| crystal | space group | method | result |
|---|---|---|---|
| Y3Ru2Sn7 | Cmmm, No. 65 | r2SCAN | Y 4d PDOS per atom integrated over occupied states 2.1; occupied Y 4d band center relative to the Fermi level -2.33 eV; Ru 4d PDOS per atom integrated over occupied states 7.6; occupied Ru 4d band center relative to the Fermi level -2.32 eV; Sn 5s PDOS per atom integrated over occupied states 1.4; occupied Sn 5s band center relative to the Fermi level -7.68 eV |
| Fr2LiCeI6 | Fm-3m, No. 225 | r²SCAN+U | density-of-states mass of conduction electrons 16 mₑ; effective density of states at the conduction band edge at room temperature 1.6e+21 cm^-3; energy separation to the next conduction band of the same spin 0.00 eV; separation between the spin-up and spin-down conduction band minima 0.91 eV; density of states effective mass of holes 19 mₑ; effective valence band density of states (300 K) 2.1e+21 cm^-3 |
| Mg3PtO2(BO3)2 | C2/m, No. 12 | r²SCAN shifted to the HSE06 gap | refractive index at 589 nm for light polarized at 31° to a 1.91; refractive index at 589 nm for light polarized along b 2.00; refractive index at 32° from [001] at a wavelength of 589 nm 2.02 |
| CrPt5P | P4/mmm, No. 123 | r2SCAN | volume per atom 15.1 Å³/atom |
| Pd7GaAs2Te2 | I4/mmm, No. 139 | r2SCAN | bare Drude plasma energy 4.78 eV; smallest eigenvalue of the unscreened plasma frequency tensor 1.80 eV; lowest volume plasmon energy Ep 15.39 eV; plasmonic figure of merit −ε′/ε″ at 633 nm 0.61; solar energy absorption of an opaque layer 32 %; luminous transmittance of a 10 nm thick film 23 % |
| VCrP2 | P-3m1, No. 164 | r2SCAN | density of states at the Fermi level 0.16 per eV per atom |
| Ca2Ir4AlSi3 | P-4m2, No. 115 | r2SCAN | imaginary dielectric function ε2 (interband only) at 0.5 eV 66; imaginary dielectric function ε2 (interband only) at 0.75 eV 43; imaginary dielectric function ε2 (interband only) at 1 eV 35; imaginary dielectric function ε2 (interband only) at 1.25 eV 29; imaginary dielectric function ε2 (interband only) at 1.5 eV 22; imaginary dielectric function ε2 (interband only) at 2 eV 15 |
| SrPt2GaSi | P4/nmm | r2SCAN | Sr 4d PDOS at EF (states/eV/Sr atom) 0.54; Pt 5d PDOS at EF (states/eV/Pt atom) 0.34; Ga 4s PDOS at EF (states/eV/Ga atom) 0.047; Ga 4p PDOS at EF (states/eV/Ga atom) 0.65; Si 3p PDOS at EF (states/eV/Si atom) 0.47 |